Simulation summary

Compound, Symmetry, Method, Remark, Directionally averaged slow transverse sound velocity [km/s], Speed of sound of the fast TA branch averaged over all directions [km/s]
wurtzite ZnO, P63mc, HSE06 (partly with r2SCAN force constants), the longest shear waves are probably too slow, 2.52, 2.87
beta-Ga2O3, -, HSE06 (partly with r2SCAN force constants), the longest shear waves are probably too slow, 3.26, 4.17